Computed values

According to HSE, the Mg_Si–P_Si center in beta-Si3N4 has a pairing energy (Fermi level at the valence band maximum, positive if bound) of 0.57 eV, a pairing energy (Fermi level in the middle of the gap, positive if bound) of 1.52 eV and a pairing energy (neutral defects, positive if bound) of 5.20 eV.
At the HSE level, the N_i–N_i center in monoclinic HfO2 (space group P21/c) (remark: N_i–N_i(+6) may not be converged; N_i can rearrange into a lower defect) shows a pairing energy (Fermi level at the host's own trapped hole's level, positive if bound) of -1.20 eV.
According to HSE, C on O's site next to In on Ga's site in β-Ga2O3 (space group C2/m) has a pairing energy (Fermi level in the middle of the gap, positive if bound) of -0.46 eV, a pairing energy (Fermi level at the conduction band minimum, positive if bound) of -0.04 eV and a pairing energy (neutral defects, positive if bound) of -0.18 eV.
At the PBE0 level, the C_O–Mo_In center in bixbyite In2O3 (space group Ia-3) (remark: C_O–Mo_In(+6) has rearranged away from the named sites; C_O–Mo_In(+6) may not be converged; the host may rearrange around C_O–Mo_In(+6); the host may rearrange around C_O(+4); a level of C_O–Mo_In may be missing) shows a pairing energy (C_O[+4] + Mo_In[+2] → (C_O–Mo_In)[+6], positive if bound) of -2.59 eV.
According to HSE, P on Ge's site next to a vacancy of O in alpha-quartz GeO2 (space group P3121) (remark: P_Ge–v_O(0) is lower with its parts further apart) has a pairing energy (P_Ge[+1] + V_O[0] + e⁻ → (P_Ge–V_O)[0], positive if bound) of -0.27 eV.
At the HSE level, B on Ga's site next to interstitial Ga in wurtzite GaN (space group P63mc) (remark: the host may rearrange around B_Ga–Ga_i(-1)) shows a pairing energy (B_Ga[0] + Ga_i[+1] + 2 e⁻ → (B_Ga–Ga_i)[−1], positive if bound) of 3.71 eV.
At the HSE level, Al on Zr's site next to Ge on Zr's site in monoclinic ZrO2 (space group P21/c) shows a pairing energy (Al_Zr[0] + Ge_Zr[0] → (Al_Zr–Ge_Zr)[0], positive if bound) of 0.42 eV, a pairing energy (Al_Zr[−1] + Ge_Zr[0] → (Al_Zr–Ge_Zr)[−1], positive if bound) of 0.29 eV and a pairing energy (Al_Zr[−1] + Ge_Zr[−2] → (Al_Zr–Ge_Zr)[−3], positive if bound) of 0.05 eV.
At the HSE level, the O_P–H_i center in zinc-blende InP (remark: O_P–H_i(0) has rearranged away from the named sites) shows a pairing energy (Fermi level at the conduction band minimum, positive if bound) of 1.64 eV and a pairing energy (neutral defects, positive if bound) of 1.69 eV.
At the HSE level, the F_C–V_C center in 4H-SiC (space group P63mc) shows a pairing energy (Fermi level at the valence band maximum, positive if bound) of -1.81 eV, a pairing energy (Fermi level in the middle of the gap, positive if bound) of 1.35 eV, a pairing energy (Fermi level at the conduction band minimum, positive if bound) of 2.34 eV and a pairing energy (neutral defects, positive if bound) of 2.34 eV.
According to HSE, Al on Hf's site next to Ti on Hf's site in HfZrO4 (space group Pc) (an ordered alloy) (remark: Al_Hf–Ti_Hf can rearrange into a lower defect) has a pairing energy (Al_Hf[0] + Ti_Hf[0] → (Al_Hf–Ti_Hf)[0], positive if bound) of 0.22 eV, a pairing energy (Al_Hf[−1] + Ti_Hf[0] → (Al_Hf–Ti_Hf)[−1], positive if bound) of 0.20 eV, a pairing energy (Al_Hf[−1] + Ti_Hf[−1] → (Al_Hf–Ti_Hf)[−2], positive if bound) of -0.02 eV and a pairing energy (Al_Hf[−1] + Ti_Hf[−2] → (Al_Hf–Ti_Hf)[−3], positive if bound) of -0.15 eV.
According to r²SCAN, the As_Si–B_Si center in zinc-blende Si0.5Ge0.5 (ordered alloy) (remark: As_Si–B_Si(0) can rearrange into a lower defect; B_Si(-1) can rearrange into a lower defect) has a pairing energy (As_Si[+1] + B_Si[−1] → (As_Si–B_Si)[0], positive if bound) of 0.33 eV.
According to HSE, Al on Mg's site next to Ti on Mg's site in MgO (space group Fm-3m) has a pairing energy (Fermi level at the valence band maximum, positive if bound) of -0.82 eV, a pairing energy (Fermi level in the middle of the gap, positive if bound) of -0.39 eV, a pairing energy (Fermi level at the conduction band minimum, positive if bound) of 0.15 eV and a pairing energy (neutral defects, positive if bound) of 0.15 eV.